Calculated properties

Within r2SCAN+rVV10, Ti(NMe2)4 adsorbed on Ru(0001), with a quarter layer of O in hcp hollows (2×2) (coverage 0.99 per nm², intact) is found to have a shortest adsorbate–surface N–Ru distance of 2.22 angstrom, a shortest adsorbate–surface Ti–O distance of 1.97 angstrom, a largest Ti-N bond length change upon adsorption of 0.235 angstrom, a largest C-N bond length change upon adsorption of 0.024 angstrom and a largest C-H bond length change upon adsorption of 0.016 angstrom. Within r2SCAN, an O atom (bonded to 2 In and 1 Ga; 3.16 Å from the defect) at an O vacancy (charge 0; the missing O was bonded to 1 In, 1 Ga and 1 Zn; nearest metals Ga at 1.5 Å, In at 1.9 Å, Zn at 2.2 Å, Ga at 3.3 Å and Ga at 3.4 Å) in amorphous InGaZnO4 of low density (4.75 g/cm³) (remark: not checked against measurements; a learned potential made the glass; with the core hole its sign may differ) is found to have an initial-state ΔBE(O 1s) vs. the O mean in the defect-free film of -0.49 eV and an initial-state oxygen 1s core-electron binding energy minus that of the same atom without the defect of -0.07 eV. The reaction Si-N + NH3 → Si-NH2 + H-N of one molecule with one Si-N bond in amorphous Si2N2O (at one 1.75 Å bond picked as typical, with the attacked Si bonded to 4 N, and the leaving N to 3 Si at angles of 90° and 151° to the bond) was studied in PBE0-D3(BJ) on r2SCAN+rVV10 geometries (remark: barely checked against measurements; a learned potential made the glass; other bonds change too; probably about 0.2 eV too low, to judge by coupled cluster on molecules; the highest of 2 saddles; leaves out any barrier to the bond's final parting), where its reaction barrier measured from the free molecule and the empty glass equals 2.91 eV. Interstitial Fe in wurtzite GaN (space group P63mc) (in its lowest form at each charge) was studied in DD-r2SCAN (remark: not checked against measurements), where its charge-state +3 relaxation volume, Fermi level pinned to the valence band edge equals 14.5 Å³, its defect relaxation volume in charge state +3 at E$_F$ = E$_{CBM}$ equals 32.6 Å³, its formation energy shift per percent of tensile biaxial (001) strain, q = +3, at E$_F$ = E$_V$ equals -386 meV/% and its ∂E$_{form}$/∂ε for [100] uniaxial loading with free lateral relaxation, tensile strain positive, charge +3, Fermi energy at the VBM equals -130 meV/%. O vacancy in the vicinity of the a-InGa$_3$Zn$_2$O$_8$/a-HfO$_2$ interface (d = 1.0 Å from interface 1 into a-HfO$_2$, local coordination 3 × Hf) was studied in HSE06 (remark: one site in one model), where its net spin polarization N↑ − N↓ in charge state +2 equals 0.00 Bohr magnetons and its shortest Hf-Hf distance across the vacancy in charge state +2 equals 3.58 angstrom. Within r2SCAN ΔSCF on r2SCAN+rVV10 geometries, an N atom (in C8H26N4Zr; bonded to H, 2 C and Zr; donating an H bond to O; one of 2 alike) of reacted Zr(NMe2)4 (turned into C8H26N4Zr (with H2 from the slab, on O)) on 4H-SiC(0001), with one OH on each top Si atom (coverage 1.02 per nm²) (remark: its lab check passed, but had no case like this; an idealized termination; other products may be lower) is found to have a N 1s core-electron binding energy (CEBE) from the adsorbate-free substrate's vacuum level on a scale anchored to one measured line of 403.83 eV. Within rev-vdW-DF2//r2SCAN+rVV10, gaseous Al(OCH3)3 (remark: only r2SCAN+rVV10 has a lab check's verdict) is found to have a dimerisation energy per dimer formed, with bound dimers negative of -2.58 eV. surface decomposition of C$_2$H$_2$* to CHC* + H* on the Si termination of NbSi$_2$(10$\bar{1}$2) was studied in harmonic transition-state theory on r2SCAN+rVV10//rev-vdW-DF2 (remark: the same calculation in rev-vdW-DF2 missed its lab check on barriers), where its log10 of the forward rate constant in s⁻¹ at 200 °C equals 2.9, its log10 of the forward rate constant in s⁻¹ at 300 °C equals 4.7, its log10 of the forward rate constant in s⁻¹ at 400 °C equals 5.9, its log10 of the reverse rate constant in s⁻¹ at 300 °C, per site at unit coverages equals 3.0 and its common logarithm of the reaction probability per molecule striking the surface from the gas at 300 °C equals 0.0. Within B3LYP-D4/C-PCM, the intermediate in the aqueous oxidation of the Si-Ge bond of Si(GeH3)2F-GeH3 (a cluster model of SiGe) by HO2⁻ (3 further explicit waters, etchant at 1 mol/L, multistep oxidation; at this point: adduct) is found to have a Si–Ge distance to the leaving group of 2.403 angstrom, a new-bond length d(Si–O) of 1.872 angstrom and an angle between the newly formed bond and the leaving-group bond of 93 °. Within LDA, wz-AlN with O impurities on 6.25% of anion lattice sites, compensated by vacancies on 2.08% of cation lattice sites ((0001) film at +1% biaxial strain, Al47N45O3 cell, single domain) (remark: the same calculation in r2SCAN+rVV10 missed its lab check) is found to have a d$_{33}$,f along the film normal of 5.66 pm/V. Within transition-state theory on r2SCAN+rVV10, the reaction Si-O + NH3 → Si-NH2 + H-O of one molecule with one Si-O bond in amorphous SiOCN with 11 at.% H (Si$_{40}$O$_{40}$N$_{18}$C$_{10}$H$_{14}$ model) (at one 1.68 Å bond picked for a low transition state, with the attacked Si bonded to 2 O, 1 N and 1 C, and the leaving O to 2 Si at an angle of 153° to the bond) (remark: not checked against measurements; the glass is a bond-switching model; other bonds change too; may be several orders of magnitude too high; the highest of 2 saddles; no tunnelling or back reaction) is found to have a log10(r/s⁻¹) for the per-bond rate r at 25 °C and an equilibrium gas pressure of 1 bar of -5.1. An O atom (bonded to 2 In, 1 Ga and 1 Zn at 1.86 to 2.41 Å) in amorphous In-Ga-Zn oxide (In:Ga:Zn = 5:1:3) (defect-free, quenched sample 4) was studied in HSE06 on r2SCAN geometries (remark: such values missed their lab check; a learned potential made the glass), where its NQCC C_Q for ¹⁷O equals -3.81 MHz. SiH* on Co/Si-terminated CoSi(100) (surface cell area 1.17 nm²) was studied in rev-vdW-DF2 (remark: not checked against measurements), where its average formation energy per adsorbate at a coverage of 0.9 nm⁻², relative to gas-phase SiH$_4$ and H$_2$ equals -0.48 eV, its average formation energy per adsorbate at a coverage of 2.6 nm⁻², relative to gas-phase SiH$_4$ and H$_2$ equals -0.74 eV, its average formation energy per adsorbate at a coverage of 5.1 nm⁻², relative to gas-phase SiH$_4$ and H$_2$ equals -0.75 eV, its average formation energy per adsorbate at a coverage of 7.7 nm⁻², relative to gas-phase SiH$_4$ and H$_2$ equals -0.74 eV, its average formation energy per adsorbate at a coverage of 10.2 nm⁻², relative to gas-phase SiH$_4$ and H$_2$ equals -0.66 eV and its average formation energy per adsorbate at a coverage of 12.8 nm⁻², relative to gas-phase SiH$_4$ and H$_2$ equals -0.51 eV. Within PBE0-D3(BJ)//ωB97X-D3(BJ), the ligand-exchange pathway from WOCl$_4$ + Al(CH$_3$)$_3$ to WO(CH$_3$)Cl$_3$ + Al(CH$_3$)$_2$Cl in the gas phase (remark: not checked against measurements) is found to have a relative enthalpy ΔH of the singlet TS in step 2 of 2 at 298 K (separated reactants as zero) of -32.8 kJ mol⁻¹. Ir(111) slab, initially bare, with Cl surface coverage of 15.7 atoms per square nanometre (0.76 nm² surface cell) was studied in r2SCAN+rVV10 (remark: a rebuilt layer, which a real surface needn't reach; from a provisional projection), where its ICOHP averaged over the bonds from added Cl to its Ir neighbours (2 bonded, one or more over 0.6 Å higher than the Cl) equals -2.89 eV and its average ICOBI-derived bond order between added Cl and its bonded Ir neighbors (2 in all, at least one more than 0.6 Å above it) equals 0.41. rutile-phase TiO$_2$ ((100) film at +3% biaxial strain, space group Pnn2, the ideal rutile cell's axes, single domain at 0 K and fixed strain) was studied in LDA (remark: the same calculation in r2SCAN+rVV10 missed its lab check; the cell is polar, so this may be a frozen ferroelectric's response; undoped rutile TiO2 comes out much too soft), where its secant permittivity along the film normal between ±1 MV/cm equals 141, its induced out-of-plane polarisation at a field of 1 MV/cm equals 12.37 μC/cm² and its out-of-plane energy storage density at 1 MV/cm equals 6.50 J/cm³.